{"compound": "tetragonal Zn₃Pt₁₂Cr", "space_group": "#123", "method": "PET-OMat-S (machine-learned potential)", "elastic constant C44 [GPa]": 88.33, "Poisson's ratio (Hill average)": 0.325, "longitudinal speed of sound in a polycrystal [km/s]": 3.834, "transverse speed of sound in a polycrystal [km/s]": 1.952, "elastic Debye temperature [K]": 263.9}
{"compound": "tetragonal Ru₃CoSc₄C₈", "space_group": "#121", "system": "external pressure of 1.5 GPa", "method": "r2SCAN", "theoretical band gap [eV]": 0.00}